First-principles data

BaGa2O4 (Ama2)
functional: DFT-r2SCAN
Raman shift of the strongest line: 432 cm⁻¹
area percentage of the strongest Raman peak: 21
Raman scattering efficiency S of the strongest mode: 46 ×10⁻⁹ per cm per sr
Raman scattering efficiency integrated over the whole spectrum: 220 ×10⁻⁹ per cm per sr
average electronic dielectric constant: 3.22